Computed values

Within DFT (r2SCAN), TiFe₃Co₈Al₄ (space group R3̄m) is found to have an energy of formation of -0.43 eV per atom. Within hybrid DFT (HSE06), Cs₂MgAg₂P₂ (space group C2/m) is found to have a calculated least direct gap of 2.45 eV, a density of 3.53 g/cm³ and an energy above competing phases of 87 meV/atom. Within HSE06+D3, potassium plumbite (space group Cm) is found to have a calculated least direct gap of 3.49 eV and a density of 5.02 g/cm³. Within r²SCAN+rVV10, KNbCl6 (space group P312) is found to have a net moment of 0.00 μB per atom. Within DFT (r2SCAN), magnesium orthotellurate (space group R3̄) is found to have an energy of formation of -2.34 eV per atom. LiGaSiO₄ (space group I4̄) was studied in DFT (r2SCAN), where its net moment equals 0.00 μB per atom. Within r²SCAN+U+rVV10, iron difluoride (space group C2/m) is found to have a density of 4.34 g/cm³. Experimentally, FeF2 (rutile, P42/mnm) has a density of 4.28 g/cm³. NbSiCl₈ (space group C2/m) was studied in r²SCAN+rVV10, where its volume equals 26.1 Å³ per atom. MnFe₃ (space group P6₃/mmc) (nonmagnetic calculation) was studied in DFT (PBE), where its energy of formation equals 0.04 eV per atom. Within DFT (r2SCAN), Ta5VIrAu (space group Pmm2) is found to have a net moment of 0.12 μB per atom. CaMnCl₄ (space group I4₁/a) was studied in r²SCAN+U, where its volume equals 24.4 Å³ per atom. Within r²SCAN with independent particles and G0W0's gap, where absorption reaches 1 per μm, La2SeS2 (space group Pnma) (gap: G0W0, wavelength: 589, thickness: 500) (remark: 0.57 eV above the gap) is found to have a photon energy at which absorption reaches 1 per μm of 2.28 eV. CuBr₃ (space group P3₁21) was studied in rev-vdW-DF2, where its energy of formation equals -0.07 eV per atom. Cs₂ZrSe₃ (space group Cmcm) was studied in r²SCAN+rVV10, where its calculated band gap equals 1.67 eV. Within r²SCAN+rVV10, ordered Cs₀.₅Li₀.₅F (space group I4̄2d) is found to have a density of 4.37 g/cm³, an energy above competing phases of 53 meV/atom and a cohesive energy of 4.05 eV/atom. NiFe₃O₆ (space group P2₁) was studied in r²SCAN+U, where its net moment equals 0.00 μB per atom.